Simulation summary

crystal & symmetry & theory & remark & E_form [eV per atom] \\
\hline
CsK2F3 & P-3m1, no. 164 & PET-MAD-S 1.6+D3(BJ) (machine-learned potential) & - & -2.97 \\
Cu2SnO4 & C2/m, no. 12 & MACE-MPA-0 (machine-learned potential) & - & -1.03 \\
SrZnIn & C2/m, no. 12 & LDA & doubtful: it includes the strain energy of another functional's geometry & -0.39 \\
Ge4Sn3Se2Te5 & R3m, no. 160 & r2SCAN & doubtful: it includes the strain energy of another functional's geometry & -0.13 \\
Hf3Al & Pm-3n, no. 223 & r²SCAN+D3(BJ)-ATM & - & -0.16 \\
NdCuIn3 & I4mm, no. 107 & PET-OMat-S (machine-learned potential) & - & -0.33 \\
Mn3Fe2IrSi6 & C2/m, no. 12 & r2SCAN & - & -0.25 \\
Cu3AgZn & C2/c & PBEsol & - & 0.01 \\
YNiS3 & Pnma, no. 62 & PBEsol & - & -1.19 \\
SnPt2S3Se3 & P3m1, no. 156 & rVV10 & - & -0.36 \\
V3Re3Sb2 & R32, no. 155 & PBEsol & - & 0.07 \\
Pd8CoCuIn6 & I4/mmm, no. 139 & PBEsol & - & -0.39 \\
MgWN2 & P63/mmc, no. 194 & MS2 & - & -0.99 \\
Na2CuCl3 & I4/mmm & SCAN & - & -1.51 \\
Zr3Ga2 & P4/mbm, no. 127 & PBEsol & - & -0.59 \\
Mo4Ru3Co & I4/mmm, no. 139 & PBEsol & - & 0.05 \\